Q: What does ωB97X-D3(BJ) give for the gas-phase protolysis WH2(CH3)4 + H2 → WH3(CH3)3 + CH4?
A: The W-H distance (new bond, first product) is 1.67 angstrom, the first-product Mayer bond order for the newly created W–H bond is 0.93, the charge on W in the first product from Hirshfeld population analysis is 0.49 e, the new H–C bond length in the second product is 1.10 angstrom and the MBO of the newly formed H–C bond in product 2 is 1.00.

Task: estimate the HSE06 ΔSCF on r2SCAN geometries result for an In atom (with a share of the trapped electrons; neighbours O at 2.16, 2.17, 2.30 and 2.36 Å; nearest metal Ga at 2.66 Å; 4.73 Å from the defect) at an O vacancy holding one H (charge -1; as H on metal; the missing O was bonded to 2 In and 1 Ga; nearest metals In at 2.0 Å, Ga at 2.2 Å, In at 2.3 Å, In at 3.4 Å and Ga at 3.6 Å) in a-In–Ga–Zn–O with cation ratio In:Ga:Zn = 3:1:1 (remark: not checked against measurements; a learned potential made the glass; metals trap two of the electrons, and in HSE06 such forms are almost never as stable as charge +1; without the cell's charged background, about 0.2 eV higher per unit of positive charge).
Answer: ΔBE(In 3d) relative to the In mean in the defect-free film -0.18 eV

Task: estimate the PBEsol on HSE06 geometries result for V_C-V_C in C (space group Fd-3m) (charge -1, spin 1/2, about Cs symmetry, nucleus: C with 3 C at 1.49 to 1.51 Å, 3.04 Å from the atom with the most spin, mean of 2 alike) (remark: may be spin-contaminated).
Answer: ¹³C Fermi contact term a -98.1 MHz, dipolar part of the ¹³C hyperfine interaction, (A∥ − A_iso)/2 -26.3 MHz and integrated spin magnetization in the atom's Voronoi volume -0.246 electrons

Task: estimate the r2SCAN molecular dynamics result for the recoil ejection of Sb from the surface of bare GaSb(110) (kick along the outward normal to the Sb atom, which has 3 Sb-Ga bonds to the surface and is outermost, 1.58 nm² cell at 0 K, one trajectory after a recoil of 7.927 eV).
Answer: elevation of Sb relative to its starting height at an elapsed time of 159.54 fs 3.52 angstrom and elevation of Sb relative to its starting height at an elapsed time of 207.54 fs 4.06 angstrom

Task: estimate the hybrid DFT (HSE06) result for a carbon dangling bond (three silicon neighbors) with added fluorine near the interface between SiO2 and the polar faces of 4H-SiC (model 3) (0.9 Å from the SiO2/4H-SiC(000-1) C-face interface (interface 2), on the 4H-SiC side) (remark: one site in one model; the site was built around H, so may be tight; a lower structure may be missing; not checked against measurements).
Answer: energy released on binding a free F atom, with the defect in charge state 0 both before and after 3.56 eV, binding energy of F relative to the gas-phase atom (Fermi energy at the valence-band maximum of 4H-SiC, positive if favourable) 3.56 eV, binding energy with respect to free atomic fluorine for a mid-gap Fermi level in 4H-SiC (positive means favourable) 3.56 eV and BE w.r.t. free F atom (positive = bound, EF at 4H-SiC CB edge) 2.22 eV

Q: What does hybrid DFT (HSE06) give for B on C's site next to Be on Si's site in 4H-SiC (space group P63mc) (4H polytype, charge -2, spin 1/2, on the hexagonal site of Si and the quasi-cubic site of C, about Cs symmetry, nucleus: B with 3 Si at 1.91 Å and 1 Be at 2.12 Å, part of the defect and with the most spin) (remark: in a test radical the isotropic part was over 25% off the all-electron value)?
A: The boron-11 hyperfine tensor eigenvalue closest to zero is 41.8 MHz, the middle ¹¹B hyperfine tensor eigenvalue (ordered by magnitude) is 41.9 MHz, the ¹¹B principal hyperfine component Azz (largest in magnitude) is 135 MHz and the core-polarization correction to the ¹¹B Fermi-contact hyperfine coupling is -39.3 MHz.

Task: estimate the DD-PBE0 on HSE06 geometries result for Sn_Ge-H_i in zinc-blende Si0.5Ge0.5 (an ordered alloy, charge 0, spin 1/2, about C3v symmetry, nucleus: Sn with 4 Si at 2.55 to 2.85 Å, part of the defect and with the most spin) (remark: this charge is never the stable one; sensitive to the k-mesh).
Answer: integrated spin magnetization in the atom's Voronoi volume 0.189 electrons

Q: What does rev-vdW-DF2 give for the reaction HI* → H* + I* on Ru(0001) precovered with 2.0 CH2CHCHCH2 per nm² (1.02 nm² cell) (remark: not checked against measurements)?
A: The ΔrE for separately adsorbed species is -2.40 eV.

Task: estimate the r2SCAN + Boltzmann transport with a constant mean free path result for Ta4Pd3Te16 (space group C2/m) (relaxed using the r2SCAN functional, b the shortest axis and a the longest) (remark: this method missed its lab check; without dispersion, so weakly bound layers or chains may lie too far apart; the mean Hall coefficient's sign depends on the scattering that is assumed; may not be converged; so anisotropic that a polycrystal's value can lie far from the mean).
Answer: ordinary ⟨RH⟩ (295 K, B → 0, orientation average) 4.78 ×10⁻¹⁰ m³/C

Q: What does hybrid DFT (HSE06) give for Be_B-C_N in zinc-blende BN (charge -1, spin 1/2, about C3v symmetry, nucleus: Be with 3 N at 1.63 Å and 1 C at 1.82 Å, part of the defect, 1.82 Å from the atom with the most spin)?
A: The A_iso(⁹Be) is -15.5 MHz, the ⁹Be anisotropic hyperfine parameter b (A∥ = a + 2b) is -4.56 MHz, the quadrupole interaction constant eQV_zz/h for ⁹Be is 1.17 MHz, the asymmetry parameter of the electric-field-gradient (EFG) tensor is 0.00, the integrated spin magnetization in the atom's Voronoi volume is 0.147 electrons and the integrated s spin density inside the atomic PAW sphere is 0.011 electrons.

Q: What does RPBE//r2SCAN+rVV10 give for the reaction Cl* + SiH3* → SiH3Cl (ligand's removal by a reducing agent's fragment; following SiH3Cl → SiH3* + Cl*; the grafted Si is bonded to one Al of the surface) on Al(111) surface, no adsorbates or surface termination groups (1.10 nm² slab cell) (remark: not checked against measurements)?
A: The activation energy Ea is 1.15 eV.

Task: estimate the PBEsol on r2SCAN geometries result for dissolved Mn in TaN (space group P-62m) (rich limits set by the pure elements or spontaneous vacancies, ignoring other compounds) (remark: not checked against measurements; may not be converged with the cell's size; this route is in doubt).
Answer: equilibrium interstitial diffusion activation energy Q in the Ta-rich limit, measured from its lowest-energy site 5.90 eV and equilibrium interstitial diffusion activation energy Q in the N-rich limit, measured from its lowest-energy site 8.59 eV

Q: What does r2SCAN on r2SCAN+rVV10 geometries give for a substrate-free HfO2 film 6 cation layers thick, cut parallel to the (101) plane of the tetragonal P42/nmc crystal (indexed on a 3.6 × 3.6 × 5.2 Å cell, with 2 H2O taken up on each face, doped with 2 N for O and 1 O vacancy per 45 Å² cell, dopants in the second cation layer at the face with the lower vacuum level before doping) (remark: not checked against measurements; includes the doped film's leaving its phase)?
A: The nitrogen incorporation energy with uptake of NH3 and release of H2O is 2.607 eV per N.

Q: What does rev-vdW-DF2 give for the band of the bend of SiH bonded to two Cl and Si (the higher in wavenumber of 2 such; one mode per cell) at the reacting site after the step SiH2Cl2(g) → SiHCl2* + H* (at an adatom and the nearest rest atom (bare Si and bare Si)) on clean Si(111)-(2×2) adatom surface (lateral cell size 1.5 nm²) (remark: not checked against measurements; the product may have lower forms)?
A: The IR band intensity per simulation cell (electric field along the surface normal) is 0.3 km/mol.

Q: What does r2SCAN+rVV10 give for the reaction Zr* + 4 F* + 2 Si(CH3)3(OCH3)(g) → Zr vacancy + ZrF2(OCH3)2(g) + 2 SiF(CH3)3(g) at a top Zr atom (originally bonded to 6 F; already out on the surface, 6.4 Å from its lattice site) on fluorinated m-ZrO2(-111) with 18.0 F/nm² (after surface restructuring, in a cell of 1.33 nm²) (remark: this method missed its lab check on which materials etch; the surface has many rebuilt forms, and lower ones may exist; the surface is metastable, as it has a lower form)?
A: The energy change of the overall reaction per etched atom is 2.27 eV.

Q: What does RPBE//r2SCAN+rVV10 give for the reaction H(g) → H(surface) on bare rutile SnO2(110) after adsorption of 1.6 H per nm² (lateral cell area of 1.29 nm²) (remark: not checked against measurements; electrons probably enter the slab's conduction band, so it's sensitive to the cell and method; sensitive to the slab's thickness)?
A: The mean energy of reaction for building up this coverage from zero is -3.33 eV.

Task: estimate the RPBE on rescaled PBEsol geometries result for the type-B close-packed step edge with a triangular microfacet on the Ti-terminated (111) face of TiN (space group Fm-3m) (not reconstructed, height of one monolayer) (remark: not checked against measurements; the unreconstructed terrace may be unstable against steps; fitted to a few narrow terraces).
Answer: A in the step energy per length β(w) = β0 + A/w² (w = terrace width) 1184 meV Å

Q: What does B3LYP-D4/C-PCM give for the third transition state in the aqueous cleavage of the Si-N bond of Si(NH2)(OH)2-NH2 (a cluster model of silicon nitride) by OH⁻ with N(CH3)4⁺ (3 further explicit waters, etchant at 1 mol/L, its parts already together, associative path; at this point: Si-N breaks and H transfer)?
A: The interatomic distance r(Si-N) for the bond to the departing group is 2.542 angstrom and the magnitude of the imaginary wavenumber is 99 cm^-1.

Task: estimate the HSE06 ΔSCF on r2SCAN+rVV10 geometries result for a C atom (bonded to 3 H and Si; C-Si 1.85 Å; one of 2 alike) of intact adsorbed SiMe3(OMe) on bare, unpassivated (0001) surface of the α polymorph of Al2O3 (coverage 0.73 × 10¹⁴ cm⁻²) (remark: not checked against measurements; at best metastable, as a reacted form is lower).
Answer: ΔEb C 1s relative to C bonded to 3 H and Si in (CH3)3SiOCH3 vapor -0.29 eV

Task: estimate the RPBE//rev-vdW-DF2 result for the decomposition of adsorbed C2H2 to adsorbed CHC and adsorbed H on silicon-terminated HfSi(210) (indexed with b < c < a) (remark: the barrier may be too low, as DFT didn't follow the whole path).
Answer: transition-state energy relative to the adsorbed reactant 1.33 eV and transition-state energy relative to the gas-phase reactant -0.28 eV

Task: estimate the rev-vdW-DF2 result for N2H4* → NH2NH* + H* on Rh(111) at an hfac precoverage of 1.3 nm⁻² (1.57 nm² cell, hfac: hexafluoroacetylacetonate) (remark: this method missed its lab check on clean surfaces' barriers; any barrier to entering the layer is left out).
Answer: transition-state energy relative to the gas-phase reactant -1.08 eV

Task: estimate the r2SCAN on HSE06 geometries result for Sr_Zr-V_O in monoclinic ZrO2 (space group P21/c) (charge -1, spin 1/2, on the O site with 3 Zr at a mean 2.09 Å, about C1 symmetry, nucleus: O with 3 Zr at 2.07 to 2.15 Å, 2.15 Å from the atom with the most spin) (remark: in a test radical the isotropic part was over 25% off the all-electron value).
Answer: a_iso(¹⁷O) -7.83 MHz and A_dip(¹⁷O) (A∥ = A_iso + 2A_dip) -2.54 MHz

Q: What does r2SCAN on r2SCAN+rVV10 geometries give for an N atom (in C8H25HfN4; bonded to H, 2 C and Hf; donating an H bond to O) of reacted Hf(NMe2)4 (turned into C8H25HfN4 (with H from the slab, on O)) on hydroxylated ZnO(10-10) surface of wurtzite with 3.0 terminal OH, 3.0 bridging OH and 3.0 H2O molecules per nm² (coverage 0.75 × 10¹⁴ cm⁻²) (remark: other products may be lower)?
A: The ground-state q_Bader(N) is -1.24 e, the atoms-in-molecules (AIM) charge on N with the core vacancy present and its charge counted is -1.21 e and the number of electrons gained by the adsorbate on core-hole formation from Bader analysis, which overestimates the charge transfer is 0.12.

Q: What does DFT (r2SCAN) give for brittle cleavage parallel to the (11-20) crystallographic plane of Zr (space group P63/mmc) (interlayer spacing 1.62 Å at the cleavage plane) (remark: r2SCAN probably overstates the clean faces' magnetism)?
A: The unrelaxed separation energy at an opening displacement of 0.15 Å is 0.060 J m-2, the unrelaxed separation energy at an opening displacement of 0.3 Å is 0.211 J m-2, the unrelaxed separation energy at an opening displacement of 0.45 Å is 0.414 J m-2, the unrelaxed separation energy at an opening displacement of 0.6 Å is 0.646 J m-2, the unrelaxed separation energy at an opening displacement of 0.8 Å is 0.986 J m-2 and the unrelaxed separation energy at an opening displacement of 1.05 Å is 1.411 J m-2.

Task: estimate the DFT-PBEsol result for the band of the antisymmetric deformation of CH3 bonded to C (4 modes per cell) at the reacting site after the step Ru(dmbd)(CO)3 → Ru(dmbd)(CO)2* + CO* (dmbd = 2,3-dimethylbutadiene) on bare (110)-oriented Mo (lateral cell size 1.1 nm²) (remark: such values missed their lab check in r2SCAN+rVV10; the product may have lower forms).
Answer: mean harmonic wavenumber weighted by IR intensity 1406 cm^-1

Task: estimate the transition-state theory on r2SCAN+rVV10 result for the etch step (*N)3SiF + HF(g) + H2O(g) → (*N)2SiF2 + *NH + H2O(g) (HF breaking the Si-N back bond, with H2O as the proton's relay) on amorphous Si3N4 with 4.3 NH2 and 4.3 NH per nm² (at the Si that starts bonded to F at 1.61, N at 1.74, N at 1.74 and N at 1.75 Å, whose 1.74 Å bond breaks, 1.16 nm² cell) (remark: this method missed its lab check on barriers; a higher saddle may lie on the way; a lower path may exist; its edge-sharing tetrahedra may be unusually reactive; one patch of a glass that a learned potential made; one site of one small amorphous model; the surface is metastable, as it has a lower form).
Answer: log₁₀ of the surface reaction rate constant k (s⁻¹) from the adsorbed state at 25 °C -24.6, log₁₀ of the surface reaction rate constant k (s⁻¹) from the adsorbed state at 250 °C -8.1 and log₁₀ of the surface reaction rate constant k (s⁻¹) from the adsorbed state at 600 °C 0.7

Task: estimate the transition-state theory with Eckart tunneling on ωB97M-V//ωB97X-D3(BJ) result for the formation of IrHCl3I from IrCl3 and HI by gas-phase oxidative addition (remark: this method missed its lab check on rates; overstated, as the saddle lies below the reactants; may be far slower at low pressure; strong spin-orbit coupling is left out).
Answer: log10 of the reaction efficiency k/k_coll at 100 °C in the high-pressure limit -0.1, log10 of the reaction efficiency k/k_coll at 200 °C in the high-pressure limit -0.5, log10 of the reaction efficiency k/k_coll at 300 °C in the high-pressure limit -1.0 and log10 of the reaction efficiency k/k_coll at 400 °C in the high-pressure limit -1.3

Q: What does r2SCAN+rVV10 give for one Pb adatom on free-standing monolayer h-BN with a four-atom hole (one N and its three neighbours) whose 6 rim atoms each carry one H (at the relaxed adatom position)?
A: The electrons lost by Pb according to Bader charge analysis is 0.01 e, the Hirshfeld-partitioned spin magnetization on Pb is 1.70 μB, the total spin moment of the cell is 2 μB and the r_min(Pb–N) is 2.69 angstrom.

Q: What does harmonic transition-state theory on r2SCAN+rVV10//rev-vdW-DF2 give for the reaction SiHCl3* → SiHCl2* + Cl* on Si-terminated Mo3Si(110) precovered with 8.9 Cl per nm² (1.35 nm² cell) (remark: the same calculation in rev-vdW-DF2 missed its lab check on clean surfaces' barriers; the saddle has no imaginary mode on a rigid slab; the surface itself rearranges; the layer rearranges into a higher form than its reference, and a lower one may exist; DFT didn't follow the whole path; the saddle is mainly another motion than the bond's breaking)?
A: The log10 of the rate constant of the forward reaction in s⁻¹ at 200 °C is -26.8, the log10 of the rate constant of the forward reaction in s⁻¹ at 300 °C is -20.3, the log10 of the rate constant of the forward reaction in s⁻¹ at 400 °C is -15.7 and the base-10 logarithm of the reaction probability per incident gas molecule at 300 °C, if not blocked by the layer is -33.1.

Q: What does r2SCAN+rVV10 on rev-vdW-DF2 geometries give for an ordered monolayer of the carboxylic acid C12H25NO2 (R-COOH → RCOO* + ½ H2, R = 11-aminoundecyl) on Cu(100) (clean surface) (Γ = 3.94 molecules nm⁻², 1/cell) (remark: not checked against measurements)?
A: The ΔE_rxn per molecule (vs uncoated surface + gas, negative if favourable) is -2.21 eV and the work function of the bare surface is 4.66 eV.

Q: What does rev-vdW-DF2 give for an ordered monolayer of the carboxylic acid C13H26O2 (R-COOH → RCOO* + H*, R = dodecyl, H* on a surface anion) on unpassivated (010) face of β-Ga2O3 (Γ = 2.91 molecules nm⁻², 2/cell) (remark: not checked against measurements; the uncoated surface has a lower, rebuilt form)?
A: The ΔE_rxn per molecule (vs uncoated surface + gas, negative if favourable) is -3.41 eV and the monolayer formation energy per unit area from the uncoated surface and the gas (negative if favourable) is -9.9 eV/nm².

Task: estimate the DFT-PBEsol result for the band of the twist of CH2 bonded to C and N (mixed with the rock of CH3 bonded to C; one mode per cell) at the reacting site after the step O-SiMe3* + SiH2(NEt2)2 → O-SiH2(NEt2)* + SiMe3(NEt2) (earlier: SiMe3(NMe2) binds at O-H and loses NMe2 as HNMe2) on α-cristobalite SiO2(101) with 4.9 single silanols per nm² (1.6 nm² cell) (remark: such values missed their lab check in r2SCAN+rVV10; the product may have lower forms).
Answer: harmonic vibrational frequency 1273 cm^-1